olivine-type Al2BeO4 by r²SCAN => crystallographic density Dx 3.71 g/cc, signed distance to the hull of all other phases (positive above) -16 meV per atom, cohesive energy 6.42 eV atom⁻¹ [observed: density = 3.76 g/cm³]
K2MgH4 [I4/mmm] by r²SCAN => crystallographic density Dx 1.63 g/cc, signed distance to the hull of all other phases (positive above) -6 meV per atom, cohesive energy 2.17 eV atom⁻¹
trigonal PdMnAs2 [P-3m1, trigonal] by r²SCAN => crystallographic density Dx 7.51 g/cc, signed distance to the hull of all other phases (positive above) 59 meV per atom, cohesive energy 3.62 eV atom⁻¹, DOS at the Fermi level 0.44 per eV per atom
rhombohedral La4O2N2Se [R3m, rhombohedral] by r²SCAN => crystallographic density Dx 6.45 g/cc, signed distance to the hull of all other phases (positive above) 36 meV per atom, cohesive energy 6.25 eV atom⁻¹